Computed values

* tetragonal MgLa2O4 in I4/mmm, -0.8% biaxial strain in the (001) plane: LAK energy relative to the unstrained cell 1.689 meV/atom, mean in-plane stress, positive in tension -2.031 GPa
* monoclinic Ga4AlPAs4 in Cm, +2.25% biaxial strain in the (001) plane, other dimensions held: PET-OMat-S+D3(BJ) (machine-learned potential) energy relative to the unstrained cell 11.31 meV/atom, mean in-plane stress, positive in tension 3.422 GPa
* FeCoPtNi in Pmmm, +1.5% uniaxial strain along [010]: EAM (force field) energy relative to the unstrained cell 0.609 meV/atom, uniaxial stress, positive in tension 1.138 GPa
* triclinic In2Ga4ScAlSe12 in P1, -1.5% biaxial strain in the (010) plane: PBEsol0 (remark: doubtful: it includes the strain energy of another functional's geometry) energy relative to the unstrained cell 0.797 meV/atom
* orthorhombic SrTiO3 in Imma, -0.5% uniaxial strain along [100]: CHGNet 0.3.0 (machine-learned potential) energy relative to the unstrained cell 0.206 meV/atom, uniaxial stress, positive in tension -1.085 GPa
* Sn3Ge3N8 in Pm, +0.75% biaxial strain in the (001) plane: PET-OMAD-S (machine-learned potential) energy relative to the unstrained cell 0.916 meV/atom, mean in-plane stress, positive in tension 1.374 GPa
* cubic Mg3CTe in Pm-3m, -1.6% biaxial strain in the (001) plane: PBE energy relative to the unstrained cell 4.481 meV/atom, mean in-plane stress, positive in tension -2.317 GPa
* orthorhombic ordered Sn0.5Ge0.5 in Imm2, -2% uniaxial strain along [010]: MACE-MPA-0 (machine-learned potential) energy relative to the unstrained cell 1.777 meV/atom, uniaxial stress, positive in tension -1.000 GPa
* orthorhombic ordered Al0.75In0.25P in Amm2, +0.75% uniaxial strain along [100]: PBE energy relative to the unstrained cell 0.417 meV/atom, uniaxial stress, positive in tension 0.823 GPa
* cubic ordered Ta0.5Nb0.5Co2 in F-43m, +1% uniaxial strain along [001]: PET-OMat-S (machine-learned potential) energy relative to the unstrained cell 0.946 meV/atom, uniaxial stress, positive in tension 2.408 GPa
* BaSrMgReO6 in F-43m, +0.75% uniaxial strain along [001]: PET-OMat-S (machine-learned potential) energy relative to the unstrained cell 0.346 meV/atom, uniaxial stress, positive in tension 1.082 GPa
* rhombohedral BaTiO3 in R3m, -1.5% uniaxial strain along [0001]: PW91 energy relative to the unstrained cell 2.163 meV/atom, uniaxial stress, positive in tension -3.197 GPa
* K2NaCl3 in P-3m1, +1.5% biaxial strain in the (0001) plane: PBEsol energy relative to the unstrained cell 0.889 meV/atom, mean in-plane stress, positive in tension 0.432 GPa
* monoclinic Co6HfZr2Si6 in C2/m, -0.8% biaxial strain in the (001) plane: CHGNet 0.3.0 (machine-learned potential) energy relative to the unstrained cell 0.987 meV/atom, mean in-plane stress, positive in tension -1.515 GPa
* monoclinic Sn2Ge2STe3 in Cm, +1% biaxial strain in the (010) plane: PET-MAD-S 1.6 (machine-learned potential) energy relative to the unstrained cell 1.024 meV/atom, mean in-plane stress, positive in tension 0.560 GPa
* W2Nb2Se7Te in Pm, -3% biaxial strain in the (001) plane: r²SCAN+D3(BJ) energy relative to the unstrained cell 27.97 meV/atom, mean in-plane stress, positive in tension -6.362 GPa